First-principles data

According to DFT-r2SCAN, an O atom (bonded to 2 In and 1 Zn; 2.64 Å from the defect) at interstitial H (charge +1; as a hydroxyl; nearest metals Ga at 2.5 Å, Zn at 2.7 Å, Zn at 2.7 Å, In at 2.8 Å and Zn at 2.8 Å) in a-InGaZnO4 (cooling rate 3 K/ps) (remark: not checked against measurements; a learned potential made the glass; without the cell's charged background, about 0.2 eV higher per unit of positive charge; with the core hole its sign may differ) has an O 1s XPS binding energy shift (initial-state approximation) referenced to the mean of all O sites in the defect-free film of -0.20 eV and a change in the atom's initial-state O 1s binding energy on introducing the defect of 0.04 eV.